DFT results

At the r2SCAN+rVV10 level, TlPb2YBr8 in P2/m shows an energy separation ΔE to the next valence band of 0.39 eV.
At the r2SCAN+rVV10 level, Fr2VSe2S in C2/m shows an energy separation ΔE to the next valence band of 0.88 eV.
At the r2SCAN+rVV10 level, BH3Se in Pmc2_1 shows an energy separation ΔE to the next valence band of 0.00 eV.
According to DFT (r2SCAN), Rb2K2V2O7 in C2/m has an energy separation ΔE to the next valence band of 0.07 eV.
At the r2SCAN+rVV10 level, C14H15NOS in Pc shows an energy separation ΔE to the next valence band of 0.01 eV.
At the r2SCAN+rVV10 level, ordered Sr0.75Ca0.25Te in Cmmm shows an energy separation ΔE to the next valence band of 0.00 eV.
At the DFT (r2SCAN) level, LaGeO3Cl in C2/m shows an energy separation ΔE to the next valence band of 0.02 eV.
According to DFT (r2SCAN), LiHfCoSn in F-43m has an energy separation ΔE to the next valence band of 0.00 eV.
At the r2SCAN+rVV10 level, C11H9FN2O3 in P-1 shows an energy separation ΔE to the next valence band of 0.20 eV.
At the r2SCAN+rVV10 level, C8H15Cl3HgN2 in Cc shows an energy separation ΔE to the next valence band of 0.13 eV.
According to DFT (r2SCAN), RbAcHgO3 in P2_1/m has an energy separation ΔE to the next valence band of 0.00 eV.
According to r2SCAN+rVV10, CaBiSe2F in P4/nmm has an energy separation ΔE to the next valence band of 0.00 eV.
At the r2SCAN+rVV10 level, C5H4O4 in Cmcm shows an energy separation ΔE to the next valence band of 0.00 eV.
At the r2SCAN+rVV10 level, (C6H8N4)I2 in C2/m shows an energy separation ΔE to the next valence band of 0.02 eV.
According to r2SCAN+rVV10, Cs4Ho3ErSe8 in R-3m has an energy separation ΔE to the next valence band of 0.00 eV.
According to r2SCAN+rVV10, C10H10N2S6 in P-1 has an energy separation ΔE to the next valence band of 0.07 eV.
At the DFT (r2SCAN) level, sillimanite-type lithium zinc fluorosulfate shows an energy separation ΔE to the next valence band of 0.00 eV.
According to DFT (r2SCAN), ordered Hf0.5Zr0.5O2 in Cmmm has an energy separation ΔE to the next valence band of 0.45 eV.
At the DFT (r2SCAN) level, gallium monoxide (GaO) in Imm2 shows an energy separation ΔE to the next valence band of 1.72 eV.
At the DFT (r2SCAN) level, CaUO4 in R-3m shows an energy separation ΔE to the next valence band of 0.12 eV.
According to DFT (r2SCAN), LiMgGaF6 in P4_2nm has an energy separation ΔE to the next valence band of 0.08 eV.
According to r2SCAN+rVV10, PbHfCl6 in P-31c has an energy separation ΔE to the next valence band of 0.00 eV.
According to DFT (r2SCAN), ordered CaSe0.2S0.8 in C2/m has an energy separation ΔE to the next valence band of 0.00 eV.
At the r2SCAN+rVV10 level, NaPb2AcS4 in I4/mmm shows an energy separation ΔE to the next valence band of 0.22 eV.
At the DFT (r2SCAN) level, Li4PtSiO6 in C2 shows an energy separation ΔE to the next valence band of 0.22 eV.
According to DFT (r2SCAN), LiTbS2 in R-3m has an energy separation ΔE to the next valence band of 0.08 eV.
According to r2SCAN+rVV10, CsBiIn2Br6 in R3 has an energy separation ΔE to the next valence band of 1.40 eV.
According to r2SCAN+rVV10, RbInSnCl4 in I4mm has an energy separation ΔE to the next valence band of 2.21 eV.
According to DFT (r2SCAN), beta-tridymite silicon dioxide in P6_3/mmc has an energy separation ΔE to the next valence band of 0.00 eV.
According to DFT (r2SCAN), Li6PS5I in Cc has an energy separation ΔE to the next valence band of 0.01 eV.
According to DFT (r2SCAN), LuVO4 in P4/nbm has an energy separation ΔE to the next valence band of 0.00 eV.
At the r2SCAN+rVV10 level, BaC2O4·2H2O in P21/c shows an energy separation ΔE to the next valence band of 0.00 eV.